Computed values

## isolated Cu adatom on Mo(110) with 25% Si in the top layer
r2SCAN+rVV10 results
remark: this method missed its lab check on metal adatoms; the added element's arrangement is assumed
adsorption energy relative to the free atom (negative = bound): -3.621 eV

## isolated Cu adatom on Cu(100) carrying one N atom per four surface atoms
RPBE results
remark: the same calculation in r2SCAN+rVV10 missed its lab check on metal adatoms; the added element's arrangement is assumed
adsorption energy relative to the free atom (negative = bound): -2.259 eV

## a single Ru adatom on Ru(0001) with Mo in a quarter of its top layer
r2SCAN+rVV10 results
remark: this method missed its lab check on metal adatoms; the added element's arrangement is assumed
adsorption energy relative to the free atom (negative = bound): -5.422 eV

## a single Rh adatom on bare NiSi(010), in the setting Pnma, whose b is the shortest axis
r2SCAN+rVV10 results
remark: this method missed its lab check on metal adatoms; the thin slab distorts; the surface is metastable, as it has a lower form
adsorption energy relative to the free atom (negative = bound): -6.846 eV

## a single Ag adatom on two layers of pseudomorphic Ag on W(110)
r2SCAN+rVV10 results
remark: this method missed its lab check on metal adatoms; the added element's arrangement is assumed
adsorption energy relative to the free atom (negative = bound): -2.542 eV

## isolated Mo adatom on Co(0001) with 25% Bi in the top layer
RPBE results
remark: the same calculation in r2SCAN+rVV10 missed its lab check on metal adatoms; the adatom is metastable, as it's lower once it enters or rearranges the surface; the added element's arrangement is assumed
adsorption energy relative to the free atom (negative = bound): -3.016 eV

## single Cu atom adsorbed on Ir(111) at a biaxial strain of −3%
r2SCAN+rVV10 results
remark: this method missed its lab check on metal adatoms
adsorption energy relative to the free atom (negative = bound): -3.574 eV

## isolated Mo adatom on Ta(110) with 25% Au in the top layer
r2SCAN+rVV10 results
remark: this method missed its lab check on metal adatoms; the added element's arrangement is assumed
adsorption energy relative to the free atom (negative = bound): -4.609 eV

## isolated copper atom adsorbed on the graphene basal plane
DFT-PBEsol results
remark: the same calculation in r2SCAN+rVV10 missed its lab check on metal adatoms
adsorption energy relative to the free atom (negative = bound): -0.549 eV

## Mn/GaN(10-10) (single adatom, bare surface)
HSE06+D3(BJ)//r2SCAN+rVV10 results
remark: the same calculation in r2SCAN+rVV10 missed its lab check on metal adatoms
adsorption energy relative to the free atom (negative = bound): -2.239 eV

## single Ru adatom on one pseudomorphic layer of Ir grown on Rh(111)
RPBE results
remark: the same calculation in r2SCAN+rVV10 missed its lab check on metal adatoms; functionals disagree on its spin; the added element's arrangement is assumed
adsorption energy relative to the free atom (negative = bound): -4.436 eV

## isolated Cu adatom on Pd(100)
DFT-PBEsol results
remark: the same calculation in r2SCAN+rVV10 missed its lab check on metal adatoms
adsorption energy relative to the free atom (negative = bound): -3.778 eV